Simulation summary

Ti<sub>2</sub>N (space group P4<sub>2</sub>/mnm, no. 136), Mn<sub>Ti</sub> | optB86b-vdW on r2SCAN geometries | Mn site moment, m(Mn): 1.91 μ_B
TiH(CH<sub>3</sub>)Cl<sub>2</sub>* → Ti(CH<sub>3</sub>)Cl<sub>2</sub>* + H* on the Al-terminated Al<sub>3</sub>Ti(110) surface | harmonic transition-state theory on optB88-vdW//rev-vdW-DF2 (remark: the same calculation in rev-vdW-DF2 missed its lab check on barriers) | log10(k<sub>f</sub>/s⁻¹) at 200 °C: 5.5 | log10(k<sub>f</sub>/s⁻¹) at 300 °C: 7.0 | log10(k<sub>f</sub>/s⁻¹) at 400 °C: 8.1 | log10 of the reverse rate coefficient in s⁻¹ per surface site at 300 °C, for unit coverages of the reacting species: 10.2
F occupying the oxygen site in amorphous 2:3:1 In-Ga-Zn oxide, averaged over sites, Fermi level at E<sub>C</sub>, chemical potentials from ½F<sub>2</sub> and ½O<sub>2</sub> | DD-PBE0 (remark: a learned potential made the glass; not checked against measurements; some of its traps are shallow in r2SCAN, and may ionise in a larger cell) | ΔE<sub>f</sub> (charge -1): 0.26 eV
substitutional Sn on one Si site 3.1 Å below the Si-terminated PtSi(011) surface, c > a > b cell setting | rev-vdW-DF2 (remark: this method missed its lab check on pure metals) | energy change on replacing one silicon atom with tin (source: solid α-tin, sink: solid silicon): 0.90 eV | E<sub>seg</sub> (vs. equivalent site 5.1 Å deep, negative when this site is preferred): -0.01 eV
the gas-phase dissociative ionization e⁻ + Mo(NtBu)(NH2)2 → Mo(NtBu)(NH2) + NH2⁺ + 2 e⁻ | r2SCAN-D4//ωB97X-D3(BJ) (remark: not checked against measurements; a ground state's spin is unsure) | thermodynamic threshold (T = 0 K): 14.29 eV
diamond-cubic Ge (space group Fd-3m), vacancy of Ge, at the measured lattice, charge -3, spin 1/2, about C1 symmetry, nucleus: Ge with 4 Ge at 2.46 to 2.53 Å, 2.53 Å from the atom with the most spin | PBEsol on HSE06 geometries (remark: probably depends on the cell's size; sensitive to the k-mesh; rough, as it's sensitive to the k-mesh; the isotropic part lacks core polarization) | a<sub>iso</sub>(⁷³Ge): -16.5 MHz | ⁷³Ge axial hyperfine parameter b (defined by A∥ = a + 2b): -2.31 MHz
H-transfer step from adsorbed Si<sub>2</sub>H<sub>6</sub> to the Mo(111) surface, Si<sub>2</sub>H<sub>6</sub>* → SiH<sub>3</sub>SiH<sub>2</sub>* + H* | rev-vdW-DF2 (remark: not checked against measurements) | reaction energy for separately adsorbed reactants and products: -1.57 eV
low-density amorphous InGaZnO<sub>4</sub> (4.75 g/cm³), Ga atom (bonded to 4 O; 3.09 Å from the defect) at an O vacancy holding two H (charge +2; as one H on metal and a hydroxyl; the missing O was bonded to 1 In, 1 Ga and 1 Zn; nearest metals Ga at 1.8 Å, In at 2.1 Å, Zn at 2.6 Å, Ga at 3.1 Å and Zn at 3.8 Å) | r2SCAN (remark: not checked against measurements; a learned potential made the glass; without the cell's charged background, about 0.2 eV higher per unit of positive charge; with the core hole its sign may differ) | Ga 1s BE shift (initial state only) vs. mean Ga BE of the defect-free film: 0.10 eV | Ga 1s binding energy shift in the initial-state approximation, relative to the same atom without the defect: -0.06 eV